Computed values

transition-state theory on r2SCAN+rVV10 run on β-Si3N4(0001) with 6.0 OH and 6.0 NH per nm², carrying the product of O-H* + Mo(C6H6)2 → O-Mo(C6H6)(C6H6·H)*, reaction Mo(C6H6)(C6H6·H)* + H2 → Mo(C6H6·H)(H2)* + C6H6 (with the co-reactant's H-H bond parted), 1.50 nm² cell, gas at 10 Pa (remark: not checked against measurements; a lower path may exist; a structure isn't fully relaxed; its electronic state is in doubt; the saddle may be that of another motion; the slab has a lower form) finished: Arrhenius activation energy of the reaction from the adsorbed state (250 °C) = 0.88 eV, log10 of the prefactor of the reaction from the adsorbed state in s⁻¹ (250 °C) = 12.2, log10 of the rate constant of the reaction from the adsorbed state in s⁻¹ (250 °C) = 3.7, log10 of the reverse rate constant in s⁻¹ (250 °C) = 4.9, log10 of the reaction probability per collision (250 °C) = -9.2
transition-state theory on rev-vdW-DF2//r2SCAN+rVV10 run on Ru(0001)-(2×2)-O (0.25 ML, hcp sites), reaction Hf(NMe2)4 → C8H23HfN4* + H* (by C-H scission, on the surface's metal atoms; Hf(NMe2)4 = tetrakis(dimethylamido)hafnium) at a full inhibitor layer of aniline (bound by aniline → C6H6N* + ½ H2; 4.0 per nm²), 1.76 nm² cell, gas at 10 Pa (remark: not checked against measurements; with estimated vibrations) finished: Arrhenius activation energy of the reaction from the adsorbed state (250 °C) = 1.58 eV, log10 of the rate constant of the reaction from the adsorbed state in s⁻¹ (250 °C) = -5.5, log10 of the reaction probability per collision (250 °C) = -19.9
optB88-vdW//r2SCAN+rVV10 run on clean Cu(110), RuO4 adsorbed, 1.08 nm² cell (remark: not checked against measurements) finished: molecular adsorption energy (negative if bound) = -3.51 eV
optB88-vdW//r2SCAN+rVV10 run on hydroxylated monoclinic ZrO2(-111), with 4.5 bridging OH per nm², MoCl5 adsorbed on a full inhibitor layer of ethanol (bound by EtOH + OH* → C2H5O* + H2O; 4.5 per nm²), 1.33 nm² cell (remark: not checked against measurements) finished: molecular adsorption energy (negative if bound) = -0.77 eV
ωB97M-V//r2SCAN+rVV10 run on 4H-SiC(0001), with one H on each top Si atom, reaction Si-H* + Ru(tmm)(CO)3 → Si-Ru(CO)3(tmm·H)* (Ru(tmm)(CO)3 = tricarbonyl(trimethylenemethane)ruthenium), 0.98 nm² cell (remark: r2SCAN+rVV10 missed its lab check on barriers; on the hexagonally stacked one of this polytype's two terraces) finished: activation barrier (from the adsorbed state) = 2.08 eV, transition-state energy (relative to the separated reactants) = 1.66 eV
transition-state theory on optB88-vdW//r2SCAN+rVV10 run on bare TiN(100) surface, reaction [C4H10Si]H* + MoO2Cl2 → [C4H10Si]MoO2Cl* + HCl at a full inhibitor layer of butylsilane (bound by SiH3(nBu) → SiC4H11* + ½ H2; 5.6 per nm²), 1.78 nm² cell, gas at 10 Pa (remark: not checked against measurements; from a constrained structure, not a true saddle; the final products' energy is unknown; the reference layer relaxed to a lower form; the top may be a constrained point on the way into the layer; with estimated vibrations) finished: log10 of the net rate per site in s⁻¹, ignoring competing reactions (250 °C) = -28.0, log10 of the net rate per site in s⁻¹, ignoring competing reactions (400 °C) = -21.8, log10 of the net rate per site in s⁻¹, ignoring competing reactions (550 °C) = -17.9
HSE06-D3(BJ)//r2SCAN+rVV10 run on amorphous InGaZnO4 with 6.9 OH per nm², reaction O-H* + Hf(MeCp)2Me(OMe) → O-Hf(MeCp)2(OMe)* + CH4 (Hf(MeCp)2Me(OMe) = methoxo(methyl)bis(methylcyclopentadienyl)hafnium), 1.16 nm² cell (remark: not checked against measurements; one patch of a glass that a learned potential made; the slab has a lower form) finished: reaction energy (from the separated reactants to the adsorbed products) = -2.46 eV, reaction energy (from the separated reactants to the separated products) = -2.41 eV, desorption energy of the gaseous product = 0.05 eV
transition-state theory on optB88-vdW//r2SCAN+rVV10 run on amorphous SiO2 with 4.1 OH per nm², carrying the product of O-H* + CoCp2 → O-Co(C5H5)* + CpH, reaction Co(C5H5)* + H2 → CoH(C5H5)* + H* (with that H on an atom that held the fragment), 1.45 nm² cell, gas at 10 Pa (remark: not checked against measurements; a spin crossing wasn't calculated; an unconfirmed saddle; one patch of a glass that a learned potential made; the precursor's own reaction is doubtful; the product can fall back, so it assumes a further step that takes 1 s; the slab has a lower form; with estimated vibrations) finished: log10 of the net rate per site in s⁻¹, ignoring competing reactions (150 °C) = -13.9, log10 of the net rate per site in s⁻¹, ignoring competing reactions (250 °C) = -13.6, log10 of the net rate per site in s⁻¹, ignoring competing reactions (350 °C) = -13.5, log10 of the net rate per site in s⁻¹, ignoring competing reactions (450 °C) = -13.4
optB88-vdW//r2SCAN+rVV10 run on hydroxyl-covered hexagonal La2O3(0001) (OH coverage 10.0 nm⁻²), MoCl5 adsorbed on a full inhibitor layer of aniline (bound by aniline + OH* → C6H6N* + H2O; 3.3 per nm²), 1.20 nm² cell (remark: not checked against measurements; the adsorbed precursor is ionized, so this holds only at about one per cell; the slab has a lower form; the surface has many forms, and lower ones may exist) finished: molecular adsorption energy (negative if bound) = -1.09 eV
optB88-vdW//r2SCAN+rVV10 run on aminated monoclinic HfO2(001), with 3.8 bridging NH2 and 3.8 bridging OH per nm², reaction [C6H6N]* + MoO2Cl2 → Cl* + [C6H6N]MoO2Cl at a full inhibitor layer of aniline (bound by aniline + NH2* → C6H6N* + NH3; 3.8 per nm²), less one molecule per cell,, 1.06 nm² cell (remark: not checked against measurements; in the adsorbed product the ligand only bridges to the surface; the slab has a lower form) finished: reaction energy (from the separated reactants to the adsorbed products) = -1.20 eV
r2SCAN+rVV10 run on bare TiSi2 (C54) (001), tetrakis(dimethylamido)hafnium adsorbed on a full inhibitor layer of ethanol (bound by EtOH → C2H5O* + H*; 5.1 per nm²), less one molecule per cell,, 1.57 nm² cell (remark: the slab has a lower form) finished: shortest distance from the molecule's H to an inhibitor's H = 2.00 Å, height of the precursor's Hf above the undisturbed layer's top heavy atom = 2.4 Å, net Bader charge of the adsorbed molecule = 0.00 e
transition-state theory on optB88-vdW//r2SCAN+rVV10 run on Mo(110) with a (2×1) array of threefold-coordinated O adatoms at a coverage of 0.5 ML, reaction MoO2Cl2 → MoO2Cl* + Cl* at a full inhibitor layer of aniline (bound by aniline → C6H6N* + ½ H2; 3.9 per nm²), 1.82 nm² cell, gas at 10 Pa (remark: not checked against measurements; from a constrained structure, not a true saddle; the inhibitors move aside, over an unknown barrier; the product can fall back, so it assumes a further step that takes 1 s; the top may be a constrained point on the way into the layer; with estimated vibrations) finished: log10 of the net rate per site in s⁻¹, ignoring competing reactions (250 °C) = -18.1, log10 of the net rate per site in s⁻¹, ignoring competing reactions (400 °C) = -17.4, log10 of the net rate per site in s⁻¹, ignoring competing reactions (550 °C) = -16.8